{"compound": "KLaTiRuO6", "space_group": "P4mm", "system": "1 + 1 superlattice", "method": "MACE-MPA-0 (machine-learned potential)", "θD^el [K]": 489.0}
{"compound": "In2PSb", "space_group": "P-4m2", "method": "PET-MAD-S 1.6+D3(BJ) (machine-learned potential)", "θD^el [K]": 228.2}
{"compound": "SiGeTeS3", "space_group": "P1", "system": "1:1 superlattice", "method": "PET-MAD-S 1.6+D3(BJ) (machine-learned potential)", "θD^el [K]": 240.2}
{"compound": "Al2Ga2P2AsSb", "space_group": "P-4", "system": "2:2 superlattice", "method": "GFN1-xTB (tight binding)", "θD^el [K]": 321.7}
{"compound": "TaVC2", "space_group": "Imm2", "method": "PET-OMat-S (machine-learned potential)", "θD^el [K]": 558.3}
{"compound": "NaAgO", "space_group": "Pmmm", "system": "1:1 superlattice", "method": "MACE-MPA-0+D3(BJ) (machine-learned potential)", "θD^el [K]": 332.3}
{"compound": "Hf3ZrSiCN2", "space_group": "Pm", "system": "1:1 superlattice", "method": "PET-MAD-S 1.6 (machine-learned potential)", "θD^el [K]": 455.2}
{"compound": "MnCoAs2P2", "space_group": "P2/m", "system": "1:1 superlattice", "method": "SevenNet-0 (machine-learned potential)", "θD^el [K]": 370.6}
{"compound": "Hf2GeSiO8", "space_group": "Cmmm", "method": "MACE-MPA-0 (machine-learned potential)", "θD^el [K]": 587.0}
{"compound": "YScAlInN4", "space_group": "Cm", "system": "1 + 1 superlattice", "method": "MACE-MPA-0 (machine-learned potential)", "θD^el [K]": 536.7}
{"compound": "OsAsP", "space_group": "P21212", "system": "2 + 2 superlattice", "method": "GGA-PBEsol", "θD^el [K]": 483.9}
{"compound": "Si3Ge3Sn2", "space_group": "Pm", "system": "1:1 superlattice", "method": "MACE-MPA-0 (machine-learned potential)", "θD^el [K]": 299.7}
{"compound": "SnPbSTe", "space_group": "Pm", "system": "1:1 superlattice", "method": "MACE-MPA-0 (machine-learned potential)", "θD^el [K]": 140.2}
{"compound": "CdHgAs4", "space_group": "F222", "system": "1:1 superlattice", "method": "PET-OMAD-S (machine-learned potential)", "θD^el [K]": 179.1}
{"compound": "Nb6InPt", "space_group": "Pm-3", "system": "1 + 1 superlattice", "method": "SevenNet-l3i5 (machine-learned potential)", "θD^el [K]": 276.3}
{"compound": "Al2AsP", "space_group": "R3m", "system": "1:1 superlattice", "method": "PBE+D3(BJ)", "θD^el [K]": 447.4}